Simulation summary

amorphous InGaZnO4, O atom (bonded to 1 In, 1 Ga and 2 Zn; 3.23 Å from the defect) at interstitial H (charge -1; as a hydroxyl; nearest metals Zn at 2.3 Å, In at 2.4 Å, Zn at 2.4 Å, Zn at 2.5 Å and Zn at 2.8 Å) by r2SCAN (remark: not checked against measurements; a learned potential made the glass; it may ionize in a larger cell; metals trap two of the electrons, and in HSE06 such forms are almost never as stable as charge +1; includes a lasting rearrangement of the glass; without the cell's charged background, about 0.2 eV higher per unit of positive charge; with the core hole its sign may differ) → O 1s binding energy shift without final-state effects, relative to the O average in the defect-free film 0.72 eV, change in the atom's initial-state O 1s binding energy on introducing the defect 0.21 eV